First-principles data

| formula | symmetry | system | functional | remark | result |
|---|---|---|---|---|---|
| Ti2TaMo6 | C2/m | neutral Ti vacancy, 27-atom cell | r²SCAN+rVV10 | - | electronic density of states near the Fermi level (within about 0.4 eV) 0.786 states/eV per atom |
| PtNb2Se6 | C2/m | neutral O(i) defect, 27 atoms per supercell, pure elements as reference | LDA | doubtful: it includes the strain energy of another functional's geometry | formation energy -1.31 eV |